HSE06 at r²SCAN's lattice predicts that a F-for-O substitution neighboring a Si-for-Y substitution in cubic Y₂O₃ [Ia3̄, No. 206] (charge -1, C1 symmetry, local vibrational mode: the highest of 2, mainly a stretch of O-Si) (remark: its lab check passed, but had no case like this) has an ω_harm of 763 cm⁻¹. binary-encounter-Bethe (BEB) theory on G0W0 levels//ωB97X-D3(BJ) predicts that gaseous SnMe3Et (name: ethyltrimethyltin) (remark: this method missed its lab check) has a peak value of the total electron ionisation cross-section Q_ion of 20.5 Å². ωB97M-V/SMD//B3LYP-D4 predicts that the aqueous cleavage of the Ti-N bond of Ti(OH)3-NHTi(OH)3 (a cluster model of the oxidised surface of a nitride of Ti) by H2SO4 (3 further explicit waters, etchant at 1 mol/L, its parts already together, a path on which the metal first binds the new group) (remark: this method missed its lab check; includes the metal's uptake of water; the metal may hold too few waters; forms with a further bridge, which can be much lower, were left out) has an electronic energy of the pre-reaction complex with respect to the separated reactants of -177.1 kJ mol⁻¹, an electronic energy of transition state 1 (titanium–oxygen bond formation) referenced to the infinitely separated reactants of -157.5 kJ mol⁻¹ and an electronic energy of the third transition state (Ti–N bond breaking) with respect to the separated reactants of -133.7 kJ mol⁻¹. LAK on r²SCAN geometries predicts that an O atom (bonded to 4 In; 2.96 Å from the defect) at an O vacancy (charge 0; the missing O was bonded to 2 In and 2 Zn; nearest metals In at 1.7 Å, In at 2.0 Å, Zn at 2.1 Å, Zn at 2.5 Å and In at 3.6 Å) in a-In-Zn-O (cation ratio In:Zn = 1:1) (remark: such values missed their lab check; a learned potential made the glass) has a C_Q (e²qQ/h) of ¹⁷O of 1.33 MHz.